Simulation summary

polar orthorhombic (Pca21) ZrO2 with Mn on 3.12% of the cation sites and compensating vacancies on 1.56% of the O sites, stress-free, one quasi-random Zr31MnO63 cell, uniform polarization reversal with oxygen crossing the cation planes, through Pbcm; HSE06 on r2SCAN+rVV10 geometries; calculated VBM–CBM gap (at the transition state): 3.56 eV
polar orthorhombic (Pca21) ZrO2 with Ti on 6.25% of the cation sites, (111) film at -1% biaxial strain, one quasi-random Zr30Ti2O64 cell, uniform polarization reversal with the polar and spacer layers swapping roles; HSE06 on r2SCAN+rVV10 geometries; calculated VBM–CBM gap (at the transition state): 4.77 eV
layer-ordered wurtzite AlN with In on 16.7% of cation sites, all in every second (0001) cation layer, lowest unconstrained ferroelectric switching pathway identified for 48 f.u., Al40In8N48 supercell, zero external stress; HSE06 on r2SCAN+rVV10 geometries; calculated VBM–CBM gap (at the transition state): 3.65 eV
zinc blende ZnO with Cd on 41.7% of the cation sites, stress-free, one quasi-random Zn28Cd20O48 cell; PBEsol (remark: the same calculation in HSE06 missed its lab check); calculated VBM–CBM gap (counting any defect levels): 0.02 eV
rock salt Al0.75Sc0.25N with Mg on 12.5% of the cation sites and compensating vacancies on 4.17% of the N sites, stress-free, one quasi-random Al30Sc12Mg6N46 cell; r2SCAN (remark: the same calculation in HSE06 missed its lab check); calculated VBM–CBM gap (counting any defect levels): 1.35 eV
3-layer stack of GaS in AbbA BaaB AbbA stacking, atomic planes listed from the bottom, A/B/C for anions and a/b/c for cations; r2SCAN+rVV10 (remark: not checked against measurements); calculated VBM–CBM gap: 2.17 eV
Cr-doped wurtzite AlN with Cr on 4.17% of cation sites, stress-free, Al46Cr2N48 SQS supercell, one configuration; PBEsol (remark: the same calculation in HSE06 missed its lab check); calculated VBM–CBM gap (counting any defect levels): 0.08 eV
La-substituted polar orthorhombic HfO2 with La on 6.25% of cation sites and 1.56% of the O sites vacant to compensate it, cell relaxed to zero stress, single Hf30La2O63 SQS, lowest-energy polarization inversion path found with no imposed uniformity, 32 f.u.; HSE06 on r2SCAN+rVV10 geometries; calculated VBM–CBM gap (at the transition state): 5.19 eV
ZrO2 with the antipolar Pbca structure, film constrained in plane to the (001) net of the polar phase, biaxially strained by 0%, in its own energetically favored orientation; HSE06 on r2SCAN+rVV10 geometries (remark: not checked against measurements); calculated VBM–CBM gap: 5.50 eV
tetragonal (P42/nmc) phase of HfO2 doped with Er on 6.25% of cation sites, with 1.56% of the O sites vacant for charge compensation, εxx = εyy = -2% referred to the polar phase's (001) plane, this phase's own lowest-energy orientation, one SQS realization, Hf30Er2O63; LDA (remark: not checked against measurements; 4f levels left out); calculated VBM–CBM gap (counting any defect levels): 4.15 eV
5-layer stack of WS2 in AbA CaC AbA BcB CaC stacking, atomic planes listed from the bottom, A/B/C for anions and a/b/c for cations; HSE06 on r2SCAN+rVV10 geometries (remark: not checked against measurements); calculated VBM–CBM gap: 1.65 eV
Nd-doped monoclinic Hf0.5Zr0.5O2 (P21/c) with Nd on 18.8% of cation sites and charge-compensating vacancies on 4.69% of O sites, stress-free, Hf13Zr13Nd6O61 SQS supercell, one configuration; HSE06 (remark: not checked against measurements; a more distorted form of the stress-free monoclinic phase is lower; 4f levels left out); calculated VBM–CBM gap (counting any defect levels): 5.33 eV
Bi-substituted polar orthorhombic HfO2 with Bi on 12.5% of cation sites and 3.12% of the O sites vacant to compensate it, at zero stress, one Hf28Bi4O62 SQS realization, spatially uniform switching, roles of polar and spacer layers exchanged; HSE06 on r2SCAN+rVV10 geometries; calculated VBM–CBM gap (at the transition state): 3.96 eV
ZrO2:(In,Nb) in the polar Pca2₁ phase, on 12.5% and 12.5% of cation sites respectively, stress-free, Zr24In4Nb4O64 SQS supercell, one configuration; HSE06 (remark: not checked against measurements); calculated VBM–CBM gap (counting any defect levels): 4.74 eV
Be-doped rock-salt MgO (4 Be replacing Mg in 16 formula units), (111) epilayer at 0% biaxial strain, single SQS cell of P1 symmetry; HSE06 on r2SCAN+rVV10 geometries (remark: not checked against measurements; for one orientation of the dopants); calculated VBM–CBM gap: 6.49 eV
Mn-substituted polar orthorhombic HfO2 with Mn on 3.12% of cation sites and 1.56% of the O sites vacant to compensate it, zero stress, one Hf31MnO63 SQS supercell, coherent switching, oxygen moving across the cation planes, Pbcm pathway; HSE06 on r2SCAN+rVV10 geometries; calculated VBM–CBM gap (at the transition state): 3.75 eV